DFT results

Within DFT-r2SCAN, an H atom (of a hydroxyl; nearest O at 0.985 and 1.85 Å; its O has Zn at 1.99 Å (which has 4 O), In at 2.12 Å (6 O), In at 2.55 Å (6 O)) at interstitial H (charge +1; as a hydroxyl; nearest metals Zn at 2.5 Å, Zn at 2.7 Å, Ga at 2.8 Å, In at 2.8 Å and In at 2.9 Å) in a-InGaZnO (In:Ga:Zn = 2:2:1) (remark: such values missed their lab check, which had only other elements; a learned potential made the glass) is found to have a ²H quadrupole coupling constant C_Q of 0.235 MHz and a η (EFG) of 0.04.
An H atom (neighbours Ga at 1.56 Å (which has 3 O), Zn at 2.23 Å (4 O); nearest O at 2.52 and 2.56 Å) at an O vacancy holding one H (charge +1; as H on metal; the missing O was bonded to 1 Ga and 2 Zn; nearest metals Ga at 1.5 Å, Zn at 2.0 Å, Zn at 2.6 Å, Ga at 2.9 Å and Ga at 2.9 Å) in amorphous InGaZnO4 (cooled at 3 K/ps) was studied in DFT-r2SCAN (remark: such values missed their lab check, which had only other elements; a learned potential made the glass; includes a lasting rearrangement of the glass), where its ²H quadrupole coupling constant C_Q equals 0.071 MHz and its η (EFG) equals 0.14.